(111)-oriented polar orthorhombic HfO₂ (space group Pca2_1) between short-circuited (0001)-oriented ruthenium electrodes, 6 cation planes thick, hcp Ru strained to fit the film, abrupt single-domain model, polarization counted from cubic fluorite, with 1/2 F added for each outermost cation at its top interface, polarized toward the top interface by r2SCAN+rVV10 (remark: not checked against measurements; includes any change in the interface's reconstruction) => energy change from the stoichiometric interface (relative to F2 at 0 K, uncorrected) -3.93 eV per F added
a shorted capacitor of polar (Pca21) ZrO2 (001) between Mo(110) electrodes, 8 cation planes thick, bcc Mo strained to fit the film, abrupt single-domain model, polarization counted from cubic fluorite, with 1/2 F added for each outermost cation at its top interface, polarized away from the top interface by LDA on r2SCAN+rVV10 geometries (remark: not checked against measurements; includes any change in the interface's reconstruction) => energy change from the stoichiometric interface (relative to F2 at 0 K, uncorrected) -4.12 eV per F added